DFT results

At the PBEsol level, the (010) MgAl2GeO6 surface [C2/c] (10.2 Å thin film) shows a valence band maximum below the vacuum level of 6.03 eV.
At the HSE06 level, In substituting for Cd (site 2 of 4) in Cd4GeSe6 [Cc] (sublattice concentration 1/16) (remark: doubtful: it includes the strain energy of another functional's geometry) shows an energy of substitution of 0.90 eV.
At the r2SCAN+SOC level, the (0001) intermetallic Ta2W surface [P-3m1] (8.5 Å thin film) shows a near-Fermi-level density of states (DOS, window half-width ≈ 0.2 eV) of 0.982 states/eV per atom.
According to r2SCAN, ordered Si0.25Ge0.75C [Amm2] has a cell volume per atom of 12.1 Å³/atom.
At the PBEsol level, Pd substituting for Ge in cristobalite-type germanium dioxide [P41212] (sublattice concentration 1/8) shows a total spin moment per cell of 2 μB and a maximum local spin moment of 0.691 μB.
According to PBEsol, the (100) intermetallic MgSc2Pt2 surface [P4/mbm] (3.7 Å thin film) has a calculated band gap of 0.00 eV.
At the HSE06 level, the (11-20) CdHg3S2Te2 surface [R3m] (8.7 Å thin film) shows a valence band maximum below the vacuum level of 5.77 eV.
According to SevenNet-l3i5 (machine-learned potential), a neutral vacancy on the O sublattice (next to 1 Ta) in sodium barium tantalum oxide NaBa3Ta2O9 [P-3m1] (45-atom supercell, referenced to the pure elements) has an E_form of -1.05 eV.
According to r2SCAN, Rh substituting for In in InGaO3 II (sublattice concentration 1/6) has an a of 3.310 angstrom, a c-axis lattice parameter of 12.01 angstrom, a mean distance between the dopant and its 6 nearest neighbours of 2.068 angstrom and a volume change per atom of -1.653 %.
At the r2SCAN+D3(BJ) level, the (11-20) intermetallic Ca2LaZn2Ga2 surface [R-3m] (11.1 Å thin film) (remark: doubtful: the cells may differ in a second way, such as a distortion that only some of them made, so their differences needn't come from the stated change) shows a near-Fermi-level density of states (DOS, window half-width ≈ 0.2 eV) of 0.640 states/eV per atom.
At the r2SCAN level, the cobalt bismuth oxide Co2BiO6 [P-31m] shows an a of 4.865 angstrom and a c-axis lattice parameter of 4.609 angstrom.
At the HSE06 level, a (100) slab of yttrium rhodium arsenide YRh2As2 [P4/nmm] (6.2 Å thin film) (remark: doubtful: it includes the strain energy of another functional's geometry) shows a surface energy of 1.13 J m⁻².